We ran r²SCAN+rVV10 on rhombohedral CdCl$_{2}$(0001) deposited on cubic GaAs(111)B and found that its work of separation (WoS) is 0.213 J/m^2, its d$_{min}$ (film–substrate) is 2.60 Å and its interfacial dipole is -0.495 eV.
When C15 ZrW$_{2}$(111) deposited on tetragonal CuAl$_{2}$(110) is calculated with r²SCAN+rVV10, the work of separation (WoS) is 4.58 J/m^2, the d$_{min}$ (film–substrate) is 2.58 Å and the work function difference (ZrW$_{2}$ minus CuAl$_{2}$) is 0.379 eV.
We ran r²SCAN+rVV10 on monoclinic NbSb$_{2}$(001) deposited on rhombohedral Ga$_{2}$O$_{3}$(01$\bar{1}$2) (remark: this method failed a lab check: work of separation) and found that its work of separation (WoS) is 2.31 J/m^2.
We ran r²SCAN+rVV10 on cubic PrN(100) deposited on tetragonal SnO$_{2}$(100) and found that its work of separation (WoS) is 1.02 J/m^2, its d$_{min}$ (film–substrate) is 2.44 Å and its interfacial dipole is -2.80 eV.
When cubic LaRu$_{2}$(110) deposited on rhombohedral MgTiO$_{3}$(01$\bar{1}$2) is calculated with r²SCAN+rVV10 (remark: this method failed a lab check: work of separation), the work of separation (WoS) is 1.87 J/m^2.
We ran r²SCAN+rVV10 on P63/mmc MgMoN2(0001) on Fddd Ag2SO4(001) and found that its work of separation (WoS) is 2.23 J/m^2, its d$_{min}$ (film–substrate) is 1.94 Å and its interfacial dipole is -1.85 eV.
When Fm-3m CdF2(111) on P63/mmc MoSe2(0001) is calculated with r²SCAN+rVV10, the work of separation (WoS) is 0.345 J/m^2, the d$_{min}$ (film–substrate) is 2.95 Å and the interfacial dipole is 0.400 eV.
We ran r²SCAN+rVV10 on fcc Al(100) deposited on β′-NbRu(101), fit 3 and found that its work of separation (WoS) is 3.51 J/m^2, its d$_{min}$ (film–substrate) is 2.48 Å and its work function difference (Al minus NbRu) is 0.00369 eV.